Computed values

hydroxyl-terminated alpha-Al2O3(1-102) with 4.1 terminal and 4.1 bridging OH groups per square nanometer, surface O atom (bonded to 2 H and Al; donating an H bond to Cl; 0.2 Å above the adsorbate-free surface's top heavy atom) beside intact adsorbed HfCl4, adsorbed at an areal density of 0.82/nm² by HSE06 ΔSCF on r²SCAN+rVV10 geometries (remark: its lab check passed, but had no case like this; a bond of the surface opens) -> O 1s BE (vs. E_vac of the adsorbate-free surface, one-point calibration to experiment) 539.21 eV, E_B(O 1s) − E_B(substrate O 1s) 3.45 eV
bare m-HfO2(001) surface, surface O atom (bonded to 2 Hf, and to Hf of the adsorbate; 0.1 Å above the adsorbate-free surface's top heavy atom) beside intact adsorbed HfCl4, adsorbed at an areal density of 0.95/nm² by HSE06 ΔSCF on r²SCAN+rVV10 geometries (remark: its lab check passed, but had no case like this; the surface is metastable, as it has a lower form; partly dissociated, with a bond stretched by over 18%; a bond of the surface opens) -> O 1s BE (vs. E_vac of the adsorbate-free surface, one-point calibration to experiment) 535.58 eV, E_B(O 1s) − E_B(substrate O 1s) -0.46 eV
α-cristobalite SiO2(101) with 2.4 OSiMe3 and 2.4 OH per nm², surface O atom (bonded to H and Si, and to Ti of the adsorbate; 3.3 Å below the adsorbate-free surface's top heavy atom) beside intact adsorbed TiBr4, coverage 0.61 per nm² by PBEsol ΔSCF on r²SCAN+rVV10 geometries (remark: its lab check passed, but had no case like this; one of several forms of this termination) -> O 1s BE (vs. E_vac of the adsorbate-free surface, one-point calibration to experiment) 538.15 eV, E_B(O 1s) − E_B(substrate O 1s) 0.93 eV
hydroxylated (0001) slab of wurtzite ZnO (bridging OH: 5.6 nm⁻²), surface O atom (bonded to H and 2 Zn; accepting an H bond from O; 0.2 Å above the adsorbate-free surface's top heavy atom) beside the adsorbed product of the step O-H* + In(NMe2)3 → O-In(NMe2)2* + HNMe2, adsorbed at an areal density of 0.92/nm² by PBEsol ΔSCF on r²SCAN+rVV10 geometries (remark: its lab check passed, but had no case like this; the slab has an unscreened polarization field; the slab's own field lowers the top's lines by roughly 0.2 eV against the substrate's; the product may have lower forms; less sure, as electrons probably drifted into a level that the hole pulls down) -> O 1s BE (vs. E_vac of the adsorbate-free surface, one-point calibration to experiment) 534.72 eV, E_B(O 1s) − E_B(substrate O 1s) 1.19 eV
TiO2(110) (rutile, clean surface), surface O atom (bonded to 3 Ti, and to Hf of the adsorbate; 1.2 Å below the adsorbate-free surface's top heavy atom) beside reacted Hf(NMe2)4 (split into C6H18HfN3 (on O and Ti) and C2H6N (on Ti)), adsorbed at an areal density of 0.87/nm² by r²SCAN ΔSCF on r²SCAN+rVV10 geometries (remark: its lab check passed, but had no case like this; other products may be lower) -> O 1s BE (vs. E_vac of the adsorbate-free surface, one-point calibration to experiment) 536.25 eV, E_B(O 1s) − E_B(substrate O 1s) 0.19 eV, initial-state term of ΔE_B(O 1s) relative to the substrate line 0.04 eV, final-state term of ΔE_B(O 1s) relative to the substrate peak 0.15 eV
amorphous HfO2 between TiN(001) electrodes, added O atom (bonded to 2 Hf at 1.95 to 2.03 Å and 1 Ti at 2.01 Å; 1.9 Å into the amorphous HfO2 from the electrode's outer plane) at interstitial O (1.9 Å into the amorphous HfO2 from the electrode's outer plane) in a stack by LAK ΔSCF on r²SCAN geometries (remark: atoms' shifts narrowly missed their lab check; one small model of the interface; the stack has a lower, rebuilt form; includes a wider rearrangement of the stack; atoms move off their sites; the oxide's binding energies are probably too high) -> Fermi-level-referenced O 1s binding energy (calibrated with one measured line) 530.86 eV
bare m-ZrO2(-111) surface, surface O atom (bonded to 2 Zr, and to W of the adsorbate; 0.2 Å above the adsorbate-free surface's top heavy atom) beside reacted WCl6 (split into Cl5W (on O and Zr) and Cl (on Zr)), adsorbed at an areal density of 0.75/nm² by r²SCAN ΔSCF on r²SCAN+rVV10 geometries (remark: its lab check passed, but had no case like this; other products may be lower; less sure, as electrons probably drifted into a level that the hole pulls down) -> O 1s BE (vs. E_vac of the adsorbate-free surface, one-point calibration to experiment) 536.92 eV, E_B(O 1s) − E_B(substrate O 1s) 1.77 eV, final-state term of ΔE_B(O 1s) relative to the substrate peak -0.26 eV
(111) face of silicon in which each topmost atom carries one OH, surface O atom (bonded to H, and to In of the adsorbate; accepting 2 H bonds from O, donating an H bond to O; 1.3 Å above the adsorbate-free surface's top heavy atom) beside reacted InMe3 (split into C2H7InO (with OH from the slab, with no bond to the surface) and CH3 (on Si)), adsorbed at an areal density of 0.87/nm² by r²SCAN ΔSCF on r²SCAN+rVV10 geometries (remark: its lab check passed, but had no case like this; an idealized termination; other products may be lower) -> O 1s BE (vs. E_vac of the adsorbate-free surface, one-point calibration to experiment) 535.62 eV